DFT results

r2SCAN+rVV10 gives Ta,N-codoped t-ZrO₂ (P42/nmc) with 3.12% Ta on the cation sublattice and 1.56% N on the anion sublattice (zero stress, one Zr₃₁TaO₆₃N special quasirandom structure (SQS)) a Ta effective coordination number of 4.5, an average first-shell bond length of Ta of 1.959 Å, a Zr effective coordination number of 6.7, an average first-shell bond length of Zr of 2.155 Å, an O effective coordination number of 3.3 and an average first-shell bond length of O of 2.150 Å. r2SCAN+rVV10 gives tetragonal (P42/nmc) Hf0.5Zr0.5O2 with Sc on 12.5% of the cation sites and Ta on 12.5% of the cation sites (stress-free, one quasi-random Hf12Zr12Sc4Ta4O64 cell) a Ta effective coordination number of 5.4, an average first-shell bond length of Ta of 1.985 Å, an O effective coordination number of 3.2 and an average first-shell bond length of O of 2.115 Å. r2SCAN+rVV10 gives perovskite KTaO3 (stress-free, space group Pm-3m) (remark: not checked against measurements) an effective coordination number (ECoN) of Ta of 6, a maximum deviation of tantalum from its ideal crystallographic position of 0.00 Å and a maximum deviation of oxygen from its ideal crystallographic position of 0.00 Å.